α-In2Se3 homobilayer (both tetrahedrally coordinated sides at the interface) switching from AcBbA BcCaB to AcBbA CaAbC by interlayer sliding, biaxial strain of -1%, stacking sequence read from the bottom up, capital letters denote anions by r2SCAN+rVV10 (remark: not checked against measurements; a layer's own planes slip at some shifts, so it may keep its form only by symmetry; a change to the β form may be easier than sliding) → interlayer sliding barrier 18.54 meV per unit cell, area-normalized sliding barrier 1.347 meV Å⁻²
slab model of the orthorhombic Pbcn Hf0.5Zr0.5O2 (100) surface (free-standing, 6 cation layers), indices defined for lattice constants 4.9, 5.7, 5.2 Å, hafnium and zirconium occupying alternate planes, double-sided adsorption with 1 H2O per side in a 30 Å² cell by r2SCAN+rVV10 (remark: not checked against measurements) → expansion (+) or contraction (−) of the 1–2 cation layer spacing relative to bulk (numbering starts at the outermost layer, both faces averaged) 0.9 %, expansion (+) or contraction (−) of the 2–3 cation layer spacing relative to bulk (numbering starts at the outermost layer, both faces averaged) 0.0 %, expansion (+) or contraction (−) of the 3–4 cation layer spacing relative to bulk (numbering starts at the outermost layer, both faces averaged) 0.1 %